First-principles data

WS2 (space group Pmn21), sheet, 1 layer by rev-vdW-DF2 (remark: doubtful: it includes the strain energy of another functional's geometry) -> enthalpy of formation -0.74 eV per atom
Ni2CuO4 (space group Fd-3m), neutral copper vacancy, 28 atoms per supercell by PBEsol (remark: doubtful) -> net magnetic moment of the simulation cell (spin only) 0.015 μB
Li3K (space group Fm-3m) by r2SCAN (remark: doubtful: the cell and its end members may not have kept one structure) -> ΔH_mix from the Im-3m end members K and Li 175.0 meV/atom
AgYTe2(100) surface (space group P-421m), film 13.8 angstroms in thickness by HSE06@PBE -> E_vac − E_CBM 4.13 eV